Computed values

Calculations on Ba6SnGeO2 in Fm-3m with r2SCAN (remark: doubtful: the cell and its end members may not have kept one structure) yield an energy of mixing from Ba3SnO and Ba3GeO in the Pm-3m structure of 2.887 meV/atom.